Calculated properties

According to DD-RSH-CAM, a Pt_Ta center in ferroelectric lithium metatantalate (remark: a further charge may be stable) has a lower limit of the stable charge states of -3 e.

At the HSE06 hybrid DFT level, As-for-Se substitution in a freestanding 1T-phase HfSe2 monolayer (remark: depends on the cell's size; such values missed their lab check) shows a (+2/+1) level relative to the valence band maximum of -0.31 eV, a (+2/+1) level's depth below the conduction band minimum of 1.67 eV and an ε(+2/+1) vs. vacuum of -6.44 eV.

At the HSE06 on r2SCAN+rVV10 geometries level, polar orthorhombic (Pca21) Hf0.75Zr0.25O2 with Al on 6.25% of the cation sites and compensating vacancies on 1.56% of the O sites (stress-free, one quasi-random Hf23Zr7Al2O63 cell) (remark: not checked against measurements) shows a theoretical Eg (counting any defect levels) of 5.25 eV.

According to harmonic transition-state theory on r2SCAN+rVV10//rev-vdW-DF2, the reaction cod* + O* → cyclo[CH2CH2CHCHCH2CHCHCH]* + OH* on Pt(111) (cod: 1,5-cyclooctadiene) (remark: the same calculation in rev-vdW-DF2 missed its lab check on barriers) has a log₁₀(k1/s⁻¹), forward step, per site with θ = 1 for each adsorbed reactant, T = 200 °C of 3.3, a log₁₀(k1/s⁻¹), forward step, per site with θ = 1 for each adsorbed reactant, T = 300 °C of 5.0, a log₁₀(k1/s⁻¹), forward step, per site with θ = 1 for each adsorbed reactant, T = 400 °C of 6.2 and a log10 of the reverse rate coefficient in s⁻¹ per surface site at 300 °C, for unit coverages of the reacting species of 1.8.

At the r2SCAN+rVV10 level, the reaction In(CH3)3(g) → In(CH3)2* + CH3* (dissociative adsorption; In(CH3)2 goes to the As atom and CH3 to the Ga atom) at two top atoms that face each other across a trough (bare Ga and bare As) on GaAs(110) surface without adsorbates (1.35 nm² surface cell) (remark: this method missed its lab check on barriers; a lower path may exist; no saddle was found; the barrier from the intact adsorbed state is unknown) shows an activation energy from the start of the reaction path of 0.00 eV.

According to LC-ωPBE-D3(BJ)/SMD//B3LYP-D4, water-induced Ga–As bond scission in aqueous Ga(OH)2(H2O)-AsH2 (a molecular model of GaAs) (+3 explicit H2O, pure H2O, hydrolysis) (remark: this method missed its lab check; the change with temperature is unreliable; the metal has fewer neighbors than in many solids, so may react far more easily than its film; the metal may hold too few waters; ωB97M-V's barriers on metals are below measured ones) has a base-10 logarithm of the per-bond Eyring rate (s⁻¹) in neat water at 80 °C of 2.3 and a base-10 logarithm of the per-bond Eyring rate (s⁻¹) in neat water at 160 °C of 2.5.

At the ωB97M-V/SMD//B3LYP-D4 level, the formation of SiH(ONH2)(SiH3)(OSiH3) and SiH4 from NH2OH and SiH(SiH3)2(OSiH3) in aqueous solution (solutes in molecular (undissociated) form, 1 M in pure water, implicit solvation only) (remark: checked against only a few measurements) shows a reaction Gibbs energy ΔrG at 25 °C of -101.6 kJ/mol and a reaction energy (electronic, no ZPE or thermal corrections) of -101.9 kJ/mol.

According to HSE06 hybrid DFT, interstitial H near the interface of amorphous Al2O3 on amorphous Si3N4 (2.3 Å into the amorphous Si3N4 from interface 2, bonded to 1 N at charge +1, bonded to 1 Al + 1 Si at charge -1) (remark: one site in one model; a metastable level; the H stays a proton, with its electrons on the stack's own atoms; this method missed its lab check) has a thermodynamic transition level ε(+1/0) relative to the valence band maximum of amorphous Si3N4 of 3.73 eV, an EC − Et (+1/0, a-Si3N4) of 0.71 eV, a thermodynamic transition level ε(+1/0) relative to the valence band maximum of amorphous Al2O3 of 5.87 eV and an EC − Et (+1/0, a-Al2O3) of -0.43 eV.

At the binary-encounter-Bethe (BEB) theory on G0W0 levels//ωB97X-D3(BJ) level, gaseous Rh(iPr-amd)(CO) (name: carbonyl(N,N'-diisopropylacetamidinato)rhodium) (remark: not checked against measurements) shows a total electron ionization cross section at 8 eV of 0.340 Å², a total electron ionization cross section at 10 eV of 1.61 Å², a total electron ionization cross section at 12 eV of 3.24 Å², a total electron ionization cross section at 15 eV of 6.97 Å², a total electron ionization cross section at 20 eV of 15.1 Å² and a total electron ionization cross section at 30 eV of 26.7 Å².

At the LAK on r2SCAN geometries level, an O atom (bonded to 4 Zn; 3.17 Å from the defect) at an O vacancy holding one H (charge -1; as H on metal; the missing O was bonded to 1 Ga and 3 Zn; nearest metals Ga at 1.6 Å, Zn at 1.7 Å, Zn at 2.1 Å, Zn at 2.2 Å and Zn at 3.0 Å) in amorphous GaZnO_x (Ga/Zn = 1/5) (remark: such values missed their lab check; a learned potential made the glass; it may ionize in a larger cell; metals trap two of the electrons, and in HSE06 such forms are almost never as stable as charge +1) shows a ¹⁷O NMR quadrupolar coupling parameter C_Q of -1.88 MHz.

At the r2SCAN ΔSCF on r2SCAN+rVV10 geometries level, an O atom (in C12H10Co2O6; bonded to C, and to Hf of the surface; O-C 1.17 Å, O-surface Hf 2.55 Å; one of 2 alike) of reacted dicobalt hexacarbonyl tert-butylacetylene (rearranged) on bare, unpassivated (-111) surface of the monoclinic polymorph of HfO2 (surface coverage 0.76 nm⁻²) (remark: not checked against measurements; other products may be lower) shows an initial-state part of the O 1s shift (relative to O bonded to C in gaseous CCTBA) of 0.66 eV.

According to rev-vdW-DF2 on r2SCAN+rVV10 geometries, one H2O molecule in amorphous-phase Nb2O5 (at one cell's bottleneck, in a ring of 5 Nb and 5 O atoms, centred 1.65 Å from the nearest atom of the undisturbed glass, closest contact H to O 2.17 Å) (remark: not checked against measurements; a learned potential made the glass; bonds of the glass change; for the intact gas, which may also react with the glass; one of the path's saddles is unconfirmed, so the barrier may be too low; a lower path may be missing) has an ETS − E_gas for permeation (TS: highest point of the easiest path through the glass, gas: free-gas reference state) of 0.55 eV and a migration energy Em (deepest site to the peak of the lowest-barrier path across the glass) of 1.31 eV.